Task: estimate the HSE06 ΔSCF on r2SCAN+rVV10 geometries result for a C atom (in a molecule with no bond to the surface; bonded to 3 H and S) of intact adsorbed MeSO3H on SiO$_{2}$ (amorphous, Si-CH$_{3}$ coverage 4.1 nm⁻²) (coverage 0.69 per nm²) (remark: not checked against measurements; one small patch, and a learned potential made the glass).
Answer: ΔBE(C 1s) vs. C bonded to 3 H and S in CH3SO3H(g) -1.95 eV